Computed values

| Formula | Symmetry | Functional | E_f [eV per atom] |
|---|---|---|---|
| W2Fe3Si | P6_3/mmc, no. 194 | DFT (r2SCAN) | -0.15 |
| Sr8Y3Cu8MnNb4O32 | P1, no. 1 | r2SCAN+U | -2.59 |
| Hf3Tc2Pt | P4/mmm, no. 123 | DFT (r2SCAN) | -0.81 |
| Mg4Te3Se | Pmm2 | HSE06+D3 | -1.07 |
| NbMo4 | I4/mmm | DFT (r2SCAN) | -0.07 |
| Hf3Tl | I4/mmm, no. 139 | DFT (r2SCAN) | -0.03 |
| Cu2InAlS4 | I-4 | HSE06+D3 | -0.79 |
| ordered CdTe0.2Se0.8 | I-4m2, no. 119 | DFT (r2SCAN) | -0.72 |
| Er2ZnGe3 | Pnma, no. 62 | DFT (r2SCAN) | -0.71 |
| SrGe2O5 | Cmce, no. 64 | DFT (r2SCAN) | -2.24 |
| Lu2Cu3Ga5 | P-4m2, no. 115 | DFT (r2SCAN) | -0.43 |
| LiGeSbSe3 | P3m1, no. 156 | r2SCAN+rVV10 | -0.52 |